Compound & Space group & Case & Method & Remark & ΔE_sub [eV] \\
\hline
rocksalt NZr & - & Nb-on-Zr substitution, on 1 of 16 sublattice sites & PBE & doubtful: it includes the strain energy of another functional's geometry & 1.58 \\
Ge4Si3Sn & Cm & Al-on-Si substitution (site 1 of 3), on 1 of 12 sublattice sites & LDA & doubtful: it includes the strain energy of another functional's geometry & 0.22 \\
Al4As2PSb & Pm & Ge-on-Sb substitution, on 1 of 4 sublattice sites & PBE & doubtful: it includes the strain energy of another functional's geometry & 0.66 \\
GeSi5Sn2 & Cmm2 & Sb-on-Si substitution (site 3 of 3), on 1 of 20 sublattice sites & r²SCAN & doubtful: it includes the strain energy of another functional's geometry & 0.72 \\
C4Si3Sn & P-43m & Al-on-Sn substitution, on 1 of 4 sublattice sites & PET-OMat-S (machine-learned potential) & - & -1.44 \\
GeO6SnZn2 & R3 & Si-on-Ge substitution, on 1 of 4 sublattice sites & PBE & - & -2.47 \\
CdHg3Te4 & Pmm2 & Li-on-Hg substitution (site 1 of 4), on 1 of 12 sublattice sites & PBEsol & doubtful & -0.79 \\
As2CdK4 & R-3m & Sr-on-K substitution (10-fold site), on 1 of 16 sublattice sites & PET-OMat-S (machine-learned potential) & - & -0.74 \\
C2NbTi & R-3m & Mo-on-Ti substitution, on 1 of 7 sublattice sites & PET-OMat-S (machine-learned potential) & - & 1.85 \\
ZrSe2 & P-3m1 & Cl substituting for Se, under +0.75% of biaxial strain in the (0001) plane, 1 in 18 & LDA & doubtful: it includes the strain energy of another functional's geometry & -1.07 \\
SnSi5Ge6 & Pmm2 & P substituting for Ge (site 4 of 4), 1 in 12 & PBE & doubtful & 0.10 \\
GeO8TiZr2 & Pmmm & N-on-O substitution (next to 2 Ge and 1 Zr), on 1 of 24 sublattice sites & LDA & doubtful: it includes the strain energy of another functional's geometry & 4.48 \\